compound, space group, case, functional, ⁶⁹Ga quadrupole coupling constant [MHz], Voronoi atomic spin population ρ [electrons]
beta-gallium oxide, C2/m, "pair made of a Mg atom occupying a Ga lattice site and an In atom occupying a Ga lattice site, charge 0, spin 1/2, on the Ga site with 6 O at a mean 2.00 Å and the Ga site with 6 O at a mean 2.00 Å, about C1 symmetry, nucleus: Ga with 4 O at 1.81 to 1.91 Å, 1.91 Å from the atom with the most spin", r2SCAN on HSE06 geometries, 28.9, -0.006
wurtzite gallium nitride, P6₃mc, "pair made of a Li atom occupying a Ga lattice site and an Al atom occupying a Ga lattice site, charge 0, spin 1, about C1 symmetry, nucleus: Ga with 4 N at 1.92 to 1.94 Å, 1.94 Å from the atom with the most spin", DD-PBE0 on HSE06 geometries, 12.5, -0.005